DFT results

At the HSE06 ΔSCF on r2SCAN+rVV10 geometries level, a Hf atom (bonded to 4 Cl, and to 2 O of the surface) of intact adsorbed HfCl4 on (0001) surface of α-quartz (SiO2) with 9.7 geminal silanol groups per nm² (coverage 0.70 per nm²) (remark: its lab check passed, but had no case like this; its calibration, in a metal, may not carry over; less sure for a transition metal in a compound) shows a binding energy E_b of the hafnium 4f7/2 level with respect to the vacuum level of the surface without adsorbates (calibrated to one measured line) of 22.92 eV.